1. Mg₅AgSn₄ (space group P4/mmm): r2SCAN (remark: doubtful) electronic density of states near the Fermi level (within about 0.4 eV) 0.404 states/eV per atom
2. IrCo₆Pt (space group P-6m2), neutral cobalt vacancy defect (site 1 of 2), 24-site supercell: HSEsol (remark: doubtful: the cells may be in different spin or electronic states, so their differences needn't come from the stated change) M_tot per cell 38.65 μ_B
3. TiNbMoAl (space group P4mm): HSE06 (remark: doubtful: it includes the strain energy of another functional's geometry) enthalpy of formation -0.34 eV per atom
4. YZr11 (space group P6/mmm): r2SCAN cell length a 10.23 Å, c-axis length 3.188 Å
5. RhSn₄ (space group Ccce): r2SCAN mean atomic volume 23.3 Å³ per atom
6. AlCl3 (space group R-3), sheet, 2 layers: HLE17 ionisation energy 9.81 eV
7. MgY₂Se₃, thin (001)-oriented layer, thickness ≈ 9 Å, indices referred to the ordered cell, Sc substituted for the outermost Y: PBEsol+SOC computed E_gap 0.00 eV
8. MgHfSn₂ (space group R-3m): PBEsol elastic Debye temperature θ_D 254.3 K
9. Pd₆AuZn₂ (space group Fmmm): MACE-MPA-0 (machine-learned potential) (remark: without LO-TO splitting) maximum zone-center phonon frequency (no LO-TO splitting) 181 1/cm
10. ordered Sn₀.₅Si₁.₅GeC (space group Fmm2): MS2 (remark: doubtful) electronic density of states near the Fermi level (within about 0.4 eV) 0.220 states/eV per atom
11. Ca2YAg (space group P4mm), (110) surface, 7.7 Å film: r2SCAN surface energy σ 0.67 J/m²
12. ordered In₀.₈₇₅Ga₀.₁₂₅Se₀.₆₂₅S₀.₃₇₅ (space group P3m1), neutral sulfur vacancy defect (site 3 of 3), vs. pure elements, 48 atoms/cell: N12 (remark: doubtful: it includes the strain energy of another functional's geometry) ΔE_f 2.25 eV
13. Ti₃Cr₂Si₃ (space group P6₃/mcm), hafnium incorporated on the titanium sublattice, 1 of 12 replaced: r2SCAN electronic density of states near the Fermi level (within about 0.4 eV) 0.685 states/eV per atom
14. ordered In₀.₅Al₂.₅N₂P (space group Cm), neutral interstitial oxygen, vs. pure elements, 36 atoms/cell: HSE06 (remark: doubtful: it includes the strain energy of another functional's geometry) ΔE_f -1.84 eV
15. Sr₃Pd₄Sn₇ (space group P-1): WC electronic density of states near the Fermi level (within about 0.4 eV) 0.450 states/eV per atom
16. Rb₄NiO₄ (space group C2/m): HISS maximum spin magnetic moment on a single atom 1.130 μ_B